DFT results

formula; space group; method; remark; highest Γ-point phonon frequency [cm-1]
ZrNbGaC; P-6m2, #187; PET-OMat-S (machine-learned potential); without LO-TO splitting; 608